Si, defect pair of a H interstitial and Au at a substitutional site, charge -1, spin 1/2, about C1 symmetry, nucleus: Au with 1 H at 1.62 Å and 4 Si at 2.39 to 2.45 Å, part of the defect, 2.45 Å from the atom with the most spin by DFT-HSE06 (remark: transition-metal guests' couplings missed their lab check; the orbital term is left out, and may be large) => isotropic part of the ¹⁹⁷Au hyperfine tensor -26.6 MHz, dipolar part T of the ¹⁹⁷Au hyperfine coupling (A∥ = a_iso + 2T) 19.2 MHz
hydroxylated (-111) face of monoclinic-phase HfO2 bearing 2.3 terminal and 2.3 bridging OH groups per square nanometer, Cl atom (bonded to Mo, and to Hf of the surface; Cl-Mo 2.77 Å, Cl-surface Hf 2.56 Å) of intact adsorbed MoOCl4, adsorbate coverage of 0.76 per nm² by r2SCAN on r2SCAN+rVV10 geometries (remark: partly dissociated, with a bond stretched by over 18%; a bond of the surface opens) => initial-state Bader charge of Cl (no core hole) -0.68 e, Q_Bader of Cl (final state, incl. core-hole charge) 0.03 e, Bader electrons gained by the adsorbate upon core-hole creation (overestimates the charge transfer) 0.19
the gas-phase dissociation C2H5Br⁻ (in loosely held pieces) → C2H5⁻ + Br, parent molecule: bromoethane by ωB97M-V//ωB97X-D3(BJ) (remark: not checked against measurements) => energy of dissociation at 0 K 3.66 eV
gas-phase ion-pair formation e⁻ + TeCl(NMe2) → TeCl⁻ + NMe2⁺ + e⁻ by PBE0-D3(BJ)//ωB97X-D3(BJ) (remark: not checked against measurements; a ground state's spin is unsure; the ion is taken intact, though it has a lower isomer) => thermodynamic threshold energy at 0 K 8.33 eV
lone Ru adatom on an W-doped Ru(0001) surface (1/4 of top-layer sites substituted) by r2SCAN+rVV10 (remark: not checked against measurements; the program warned about an electronic state; the added element's arrangement is assumed) => hopping diffusion barrier E_hop along the lowest-barrier direction 0.524 eV
dissociation of adsorbed HCHO into adsorbed HCO and H on Mo(110) by harmonic transition-state theory on r2SCAN+rVV10//rev-vdW-DF2 (remark: the same calculation in rev-vdW-DF2 missed its lab check on barriers) => log10 of the forward rate constant in s⁻¹ at 200 °C 9.7, log10 of the forward rate constant in s⁻¹ at 300 °C 10.3, log10 of the forward rate constant in s⁻¹ at 400 °C 10.8, base-10 logarithm of the per-site reverse rate constant in s⁻¹ at 300 °C and unit coverages 5.0, log10 of the reaction probability per incident gas molecule at 300 °C 0.0
regular Si-Si bond + F near the SiO2/Si(001) interface (model 3), z = 1.6 Å into Si, with z = 0 at interface 1 by DFT-r2SCAN (remark: one site in one model; shallow levels aren't counted; the passivant doesn't stay bonded at the defect; the defect moves or rebonds away from this site) => charge state of lowest formation energy over the whole Si band gap 0.00 e
gadolinium-doped wurtzite AlN (16.7% of cation sites), fully relaxed, single Al40Gd8N48 SQS by r2SCAN+rVV10 (remark: this method missed its lab check) => εxx^∞ (x ⊥ c) 4.85, ε∞,∥ 4.97
BI3 on the (101) face of low-cristobalite SiO2 bearing 4.9 single silanol groups per nm², molecular adsorption, coverage 0.61 nm⁻² by ωB97M-V//r2SCAN+rVV10 (remark: the same calculation in r2SCAN+rVV10 missed its lab check) => Ead (negative values indicate attraction to the surface) -1.09 eV
CH3CH(CH2)NC* + O* -> CH3C(CH2)NC* + OH* on Ni (111) by harmonic transition-state theory on RPBE//rev-vdW-DF2 => log10 of the forward reaction rate per site in s⁻¹ at unit coverages and 200 °C 3.7, log10 of the forward reaction rate per site in s⁻¹ at unit coverages and 300 °C 5.3, log10 of the forward reaction rate per site in s⁻¹ at unit coverages and 400 °C 6.4, base-10 logarithm of the per-site reverse rate constant in s⁻¹ at 300 °C and unit coverages 6.7
near-interface Ga dangling bond with three N back-bonds at SiO2 on both polar faces of GaN, 0.7 Å into the GaN from interface 1, the Ga face, (0001), of GaN against SiO2, total charge 0, reaction: Ga• + H2 → Ga-H + H by r2SCAN + harmonic transition-state theory (remark: one path at one site in one model; the released atom ends up bonded, not free; only H's modes are counted; no tunnelling; not checked against measurements) => factor by which the forward reaction is faster with hydrogen than with deuterium at 125 °C 3.9, factor by which the forward reaction is faster with hydrogen than with deuterium at 400 °C 2.6, reverse-rate isotope ratio, H over D, at T = 125 °C 3.0, reverse-rate isotope ratio, H over D, at T = 400 °C 2.0
a-InGaO (In:Ga = 1:2), O atom (bonded to 2 In and 1 Ga; 2.54 Å from the defect) at an O vacancy holding two H (charge 0; as two H on metals; the missing O was bonded to 1 In and 2 Ga; nearest metals Ga at 1.9 Å, In at 2.4 Å, In at 3.1 Å, Ga at 3.3 Å and Ga at 3.4 Å) by LAK on r2SCAN geometries (remark: such values missed their lab check; a learned potential made the glass; includes a lasting rearrangement of the glass) => nuclear quadrupole coupling constant C_Q of ¹⁷O 3.46 MHz